| formula | symmetry | system | functional | remark | result | measured |
|---|---|---|---|---|---|---|
| 4H-SiC | P63mc | Ga on C's site, 4H polytype, hexagonal (h) C site, charge +2, 3 unpaired electrons, no free-carrier scattering, 1e20 defects/cm³, averaged over directions | HSE06 (partly with r2SCAN force constants) + T-matrix and Boltzmann transport | the same calculation in r2SCAN missed its lab check on dopants that give free carriers; the defect's scattering is probably a little low; leaves out scattering by the defect's spin or reorientation; from a small supercell, whose images affect the defect strongly | phonon thermal conductivity at room temperature with mean free paths limited to 20 nm by boundary scattering 24.5 W/m·K; phonon thermal conductivity at room temperature with mean free paths limited to 100 nm by boundary scattering 50.9 W/m·K; phonon thermal conductivity at room temperature with mean free paths limited to 1000 nm by boundary scattering 84.8 W/m·K | - |
| ZnInGaO4 | R3m | Be on In's site, ordered model, charge -1, Be relaxed off the site, no free-carrier scattering, 1e20 defects/cm³ | HSE06 (partly with r2SCAN force constants) + T-matrix and Boltzmann transport | the same calculation in r2SCAN missed its lab check on dopants that give free carriers; the defect's scattering is probably a little low; the real, disordered material conducts heat much less well | lattice thermal conductivity perpendicular to the c axis at room temperature 22.6 W/m·K; lattice contribution to the thermal conductivity in the c direction at room temperature 17.5 W/m·K | - |
| bixbyite indium oxide | - | point defect B$_{In}$, C2-symmetric In site, neutral, B relaxed off the site, like an interstitial beside a vacancy | HSE06 (partly with r2SCAN force constants) + T-matrix and Boltzmann transport | the same calculation in r2SCAN missed its lab check | lattice thermal conductivity (LTC) with 1 × 10^17 defects/cm^3 at room temperature 12.7 W/m·K; phononic thermal conductivity at room temperature with 1 × 10¹⁸ defects per cubic centimeter 12.7 W/m·K; k$_{L}$ (300 K, defect conc. 1e19 cm⁻³) 12.0 W/m·K; lattice contribution to the thermal conductivity at room temperature with 1 × 10²⁰ defects per cm³ 8.72 W/m·K | - |
| monoclinic gallium oxide | - | point defect Be$_{Ga}$, tetrahedral Ga site, charge -1, no free-carrier scattering, 1e20 defects/cm³, averaged over directions | r2SCAN + T-matrix and Boltzmann transport | this method missed its lab check on dopants that give free carriers; the defect's scattering is probably a little low; the change in the bonds probably reaches beyond the atoms calculated | lattice thermal conductivity at room temperature with defect scattering from force-constant changes only 17.2 W/m·K | - |
| rutile SnO2 | P42/mnm | In on Sn's site, charge -1, no free-carrier scattering, 1e20 defects/cm³, averaged over directions | r2SCAN + T-matrix and Boltzmann transport | this method missed its lab check on dopants that give free carriers; the defect's scattering is probably a little low | phonon thermal conductivity at room temperature with mean free paths limited to 20 nm by boundary scattering 11.5 W/m·K; phonon thermal conductivity at room temperature with mean free paths limited to 100 nm by boundary scattering 22.1 W/m·K; phonon thermal conductivity at room temperature with mean free paths limited to 1000 nm by boundary scattering 35.2 W/m·K | - |
| wurtzite InN | P63mc | Mg on In's site, charge -1, no free-carrier scattering, 1e20 defects/cm³, averaged over directions | r2SCAN + T-matrix and Boltzmann transport | this method missed its lab check on dopants that give free carriers; the defect's scattering is probably a little low | phonon thermal conductivity at room temperature with mean free paths limited to 20 nm by boundary scattering 9.97 W/m·K; phonon thermal conductivity at room temperature with mean free paths limited to 100 nm by boundary scattering 22.0 W/m·K; phonon thermal conductivity at room temperature with mean free paths limited to 1000 nm by boundary scattering 42.9 W/m·K | - |
| cubic boron arsenide | - | point defect Mo$_{B}$, charge +1, 2 unpaired electrons, no free-carrier scattering, 1e20 defects/cm³ | PBEsol (partly with r2SCAN force constants) + T-matrix and Boltzmann transport | the same calculation in r2SCAN missed its lab check on dopants that give free carriers; leaves out scattering by the defect's spin or reorientation; from a small supercell, whose images affect the defect strongly | lattice thermal conductivity κ$_{L}$ at room temperature in the mass-only approximation for defect scattering 177 W/m·K; lattice thermal conductivity at room temperature with defect scattering from force-constant changes only 125 W/m·K | - |
| zinc-blende GaAs | F-43m | - | HSE06 (partly with r2SCAN force constants) + Boltzmann transport (3- and 4-phonon scattering) | only informally compared with measurements | lattice thermal conductivity κ$_{pure}$ at room temperature (no phonon-isotope scattering) 47.4 W/m·K | - |
| monoclinic HfO2 | P21/c | As on Hf's site, charge -1, no free-carrier scattering, 1e20 defects/cm³, averaged over directions | HSE06 (partly with r2SCAN force constants) + T-matrix and Boltzmann transport | the same calculation in r2SCAN missed its lab check on dopants that give free carriers; the defect's scattering is probably a little low; the host's anharmonic force constants fit less well than usual | phonon thermal conductivity at room temperature with mean free paths limited to 20 nm by boundary scattering 4.91 W/m·K; phonon thermal conductivity at room temperature with mean free paths limited to 100 nm by boundary scattering 7.51 W/m·K; phonon thermal conductivity at room temperature with mean free paths limited to 1000 nm by boundary scattering 10.4 W/m·K | - |
| rutile germanium dioxide | - | point defect Sb$_{Ge}$, charge +1, no free-carrier scattering, 1e20 defects/cm³ | HSE06 (partly with r2SCAN force constants) + T-matrix and Boltzmann transport | the same calculation in r2SCAN missed its lab check on dopants that give free carriers; the defect's scattering is probably a little low | lattice thermal conductivity perpendicular to the c axis at room temperature 39.7 W/m·K; lattice contribution to the thermal conductivity in the c direction at room temperature 64.8 W/m·K | - |
| 2H-aluminum nitride | - | point defect H$_{N}$, neutral, H relaxed off the site, like an interstitial beside a vacancy, 1e20 defects/cm³, averaged over directions | r2SCAN + T-matrix and Boltzmann transport | this method missed its lab check | phonon thermal conductivity at room temperature with mean free paths limited to 20 nm by boundary scattering 27.7 W/m·K; phonon thermal conductivity at room temperature with mean free paths limited to 100 nm by boundary scattering 53.8 W/m·K; phonon thermal conductivity at room temperature with mean free paths limited to 1000 nm by boundary scattering 83.9 W/m·K | - |
| alpha-alumina | - | point defect N$_{O}$, charge +5, N relaxed off the site, like an interstitial beside a vacancy, no free-carrier scattering, 1e20 defects/cm³, averaged over directions | PBEsol (partly with r2SCAN force constants) + T-matrix and Boltzmann transport | the same calculation in r2SCAN missed its lab check on dopants that give free carriers; the defect's scattering is probably a little low | phonon thermal conductivity at room temperature with mean free paths limited to 20 nm by boundary scattering 8.73 W/m·K; phonon thermal conductivity at room temperature with mean free paths limited to 100 nm by boundary scattering 13.0 W/m·K; phonon thermal conductivity at room temperature with mean free paths limited to 1000 nm by boundary scattering 19.1 W/m·K | - |
| diamond (carbon) | - | point defect O$_{C}$, charge -1, 1 unpaired electron, no free-carrier scattering, 1e20 defects/cm³ | r2SCAN + T-matrix and Boltzmann transport | this method missed its lab check on dopants that give free carriers; leaves out scattering by the defect's spin or reorientation; rough, as its spin state depends on the k-points | phonon thermal conductivity at room temperature with mean free paths limited to 20 nm by boundary scattering 61.9 W/m·K; phonon thermal conductivity at room temperature with mean free paths limited to 100 nm by boundary scattering 162 W/m·K; phonon thermal conductivity at room temperature with mean free paths limited to 1000 nm by boundary scattering 323 W/m·K | - |
| wurtzite GaN | P63mc | - | r2SCAN + Boltzmann transport (3- and 4-phonon and isotope scattering) | only informally compared with measurements | lattice thermal conductivity perpendicular to the c axis at room temperature 240 W/m·K; lattice contribution to the thermal conductivity in the c direction at room temperature 241 W/m·K | thermal conductivity 200 W/(m K) (along c) |
| BN | F-43m | Zr on B's site, charge +1, no free-carrier scattering, 1e20 defects/cm³ | PBEsol (partly with r2SCAN force constants) + T-matrix and Boltzmann transport | the same calculation in r2SCAN missed its lab check on dopants that give free carriers; the defect's scattering is probably a little low; from a small supercell, whose images affect the defect strongly | lattice thermal conductivity at room temperature with defect scattering from force-constant changes only 309 W/m·K | - |
| diamond cubic Si | Fd-3m | W on Si's site, neutral, 2 unpaired electrons, 1e20 defects/cm³ | r2SCAN + T-matrix and Boltzmann transport | this method missed its lab check; leaves out scattering by the defect's spin or reorientation | phonon thermal conductivity at room temperature with mean free paths limited to 20 nm by boundary scattering 12.7 W/m·K; phonon thermal conductivity at room temperature with mean free paths limited to 100 nm by boundary scattering 23.1 W/m·K; phonon thermal conductivity at room temperature with mean free paths limited to 1000 nm by boundary scattering 32.4 W/m·K | - |